crystal  space group  system  method  remark  oxygen 1s core-electron binding energy minus its value at the same site in the defect-free lattice [eV]  ΔE$_B$(O 1s) relative to the perfect-crystal O site average [eV]  initial-state contribution to the O 1s core-level shift relative to the same site in the perfect crystal [eV]  screening contribution to the O 1s binding-energy shift with respect to the corresponding site in the pristine crystal [eV]
IGZO  P2/m  gallium–vacancy complex ($\mathrm{Ga_{Zn}}$–$\mathrm{Vac_{In}}$), Ga and Zn ordered in rows, charge -2, on the In site with 6 O at 2.15 to 2.21 Å, atom: O with 1 Zn at 1.88 Å and 2 In at 2.06 Å, 2.4 Å from the defect  r2SCAN ΔSCF  such values missed their lab check  -1.58  -1.82  -1.71  0.13